Computed values

Q: What does SevenNet-l3i5 (machine-learned potential) give for Fe2MnNi2Pd (Cm) (-1.2% biaxial strain in the (001) plane)?
A: The V/N is 12.4 Å³/atom.

Task: estimate the SevenNet-l3i5 (machine-learned potential) result for Tl3AsSe2S (Cm).
Answer: V/N 31.2 Å³/atom